1. Sr3Au9Ag2 (space group C2/m), neutral B interstitial, 28-atom cell: PBEsol maximum atomic displacement in the host lattice 0.449 Å
2. Rh5 Sc1 Ti4 (space group P4/mmm, no. 123): r2SCAN-L D(E) averaged from about 0.4 eV below to about 0.4 eV above EF 1.086 states/eV per atom
3. MgZn2SSe2 (space group I-4m2), (100) surface, 6.0 Å film: r²SCAN valence band maximum below the vacuum level 6.04 eV
4. Pt2 Se8 Sn1 Ti1 (space group P-1, no. 2), substitutional chlorine impurity at the selenium site (site 4 of 4), 1 of 16 replaced: HSE06 (remark: doubtful: it includes the strain energy of another functional's geometry) substitution energy E_sub -1.01 eV
5. N1 Zr2 (space group P-3m1, no. 164): r²SCAN cell parameter a 3.288 Å, lattice parameter c 5.259 Å, density ρ 6.627 g cm⁻³, mean nearest-neighbor separation 2.281 Å, shortest nearest-neighbor distance 2.281 Å
6. ordered BaSe1.5S0.5 (space group P1, no. 1), substitutional nitrogen impurity at the sulfur site, with 25% nitrogen: HSE06 calculated width of the largest electronic gap close to EF 1.489 eV, calculated HOMO-LUMO energy gap ΔEHL 1.489 eV, total magnetization of the cell 1 μB, largest atomic spin magnetic moment 0.572 μB
7. (010) Al2 As3 Ga1 surface (space group Cmc21, no. 36), film 10.4 angstroms in thickness: MACE-MPA-0 (machine-learned potential) surface energy σ 0.58 J/m^2
8. Hf1 S4 Sn1 (space group C2/m, no. 12), substitutional bismuth impurity at the tin site, 1 of 6 replaced: PET-OMat-S+D3(BJ) (machine-learned potential) substitution energy E_sub 0.96 eV
9. Sc5 Si3 (space group P63/mcm, no. 193), substitutional lead impurity at the silicon site, 1 of 12 replaced: r2SCAN+rVV10+SOC D(E) averaged from about 0.4 eV below to about 0.4 eV above EF 0.609 states/eV per atom
10. ordered PbS0.75Se0.25 (space group P21/m, no. 11): PBEsol G_Hill 32.15 GPa, Young's modulus E in the Hill approximation 81.43 GPa, Poisson's ratio (Hill) 0.267, longitudinal sound velocity vl (polycrystalline) 3.577 km s⁻¹, transverse acoustic velocity vT in polycrystalline form 2.018 km s⁻¹
11. C3 N1 Ti3 V1 (space group R3m, no. 160), substitutional phosphorus impurity at the nitrogen site, 1 of 4 replaced: r²SCAN D(E) averaged from about 0.4 eV below to about 0.4 eV above EF 0.329 states/eV per atom
12. BeCdHgS3 (space group P3m1), neutral S-on-Hg antisite, 24-atom cell: AM05 calculated width of the largest electronic gap close to EF 0.705 eV, calculated HOMO-LUMO energy gap ΔEHL 0.164 eV
13. Cr1 N2 W1 (space group Cm, no. 8), substitutional phosphorus impurity at the nitrogen site (site 2 of 2), 1 of 16 replaced: PBEsol+DMFT maximum dynamically screened moment of a d shell in the paramagnetic state 2.276 μB, largest instantaneous d-shell magnetic moment 2.748 μB
14. (11-20) Cr1 Mo1 N4 Ta2 surface (space group P-6m2, no. 187), film 7.1 angstroms in thickness: vdW-DF2 D(E) averaged from about 0.2 eV below to about 0.2 eV above EF 0.649 states/eV per atom
15. (110) Hf3 Pd2 Ru1 surface (space group P4/mmm, no. 123), film 6.8 angstroms in thickness: LDA D(E) averaged from about 0.2 eV below to about 0.2 eV above EF 0.822 states/eV per atom
16. Sr2PtNi3Sb4 (space group P-4m2), neutral Sb vacancy (site 1 of 3), 30-atom cell, from the pure elements: r2SCAN+SOC (remark: doubtful: it includes the strain energy of another functional's geometry) formation enthalpy 1.46 eV